When triclinic In4N2PSb (space group P1) is calculated with SOGGA, the DOS within ~0.4 eV of EF is 0.214 states/eV per atom. We ran WC on Hf_{Ti} (site 3 of 4) in triclinic TiVO3 (space group P1) (1 of 8 replaced) (remark: not the ground state) and found that its DOS within ~0.4 eV of EF is 0.542 states/eV per atom, its spin polarization near the Fermi level is 22.00 %, its total magnetic moment per cell is 14.13 Bohr magnetons and its largest on-site spin moment is 1.957 Bohr magnetons. When tetragonal RuCo2Ni (space group P4/mmm) is calculated with PBEsol, the DOS within ~0.4 eV of EF is 1.437 states/eV per atom, the spin polarization near the Fermi level is -4.07 % and the largest on-site spin moment is 1.250 Bohr magnetons. When cubic NbRuNiAl (space group F-43m) is calculated with HSE06, the DOS within ~0.4 eV of EF is 0.695 states/eV per atom. When 1T-ZrTe2 (space group P-3m1) is calculated with r2SCAN+D3(BJ)+SOC, the DOS within ~0.4 eV of EF is 0.253 states/eV per atom. When monoclinic Pt4CoNiCu8 (space group P2/m) is calculated with PBEsol, the DOS within ~0.4 eV of EF is 0.621 states/eV per atom, the spin polarization near the Fermi level is -35.16 %, the largest on-site spin moment is 1.656 Bohr magnetons and the mixing enthalpy with respect to R-3m Pt2NiCu4 and R-3m Pt2CoCu4 is 4.122 meV atom⁻¹. We ran r²SCAN on Zn_{Rh} in orthorhombic RhPd2Cu5 (space group Fmmm) (1 of 4 replaced) and found that its DOS within ~0.4 eV of EF is 0.643 states/eV per atom. We ran TM on Va_{La}^× in orthorhombic LaIrIn4 (space group Pmma) (24 atoms/cell) (remark: doubtful: the average over energy may be far from the value at the Fermi level itself, and can even change the other way) and found that its DOS within ~0.4 eV of EF is 0.320 states/eV per atom. We ran r²SCAN on Va_{S}^× in rhombohedral TlYbS2 (space group R-3m) (28 atoms/cell) and found that its DOS within ~0.4 eV of EF is 0.300 states/eV per atom. We ran N12 on Va_{Ge}^× in tetragonal ordered Ti2Ge0.5Si0.5 (space group P4/mcc) (24 atoms/cell) and found that its DOS within ~0.4 eV of EF is 0.878 states/eV per atom. When Cd_{In} (site 3 of 5) in triclinic In5AlN5As (space group P1) (1 of 10 replaced) is calculated with PBEsol, the DOS within ~0.4 eV of EF is 0.065 states/eV per atom. We ran r2SCAN+rVV10 on a neutral Ni vacancy (next to 1 Pt and 7 Si) in PtNi3Si5 (space group P3m1) (36-atom cell) and found that its DOS within ~0.4 eV of EF is 0.291 states/eV per atom. When Mg5In6Al (space group Immm) is calculated with BEEF-vdW, the DOS within ~0.4 eV of EF is 0.411 states/eV per atom. When orthorhombic Y3Ir2Pd (space group Cmmm) is calculated with HISS, the DOS within ~0.4 eV of EF is 0.318 states/eV per atom, the Voigt–Reuss–Hill shear modulus is 49.14 GPa, the Young's modulus E in the Hill approximation is 130.5 GPa and the Poisson's ratio from the Hill-averaged bulk and shear moduli is 0.328. When Sc_{V} (6-fold site) in monoclinic HfNbV2O8 (space group Cm) (1 of 6 replaced) is calculated with PBEsol, the DOS within ~0.4 eV of EF is 0.221 states/eV per atom, the spin polarization near the Fermi level is 93.66 %, the total magnetic moment per cell is 7 Bohr magnetons and the largest on-site spin moment is 1.233 Bohr magnetons. When LaRhBN (space group P4/nmm) is calculated with AM05+U, the DOS within ~0.4 eV of EF is 0.214 states/eV per atom.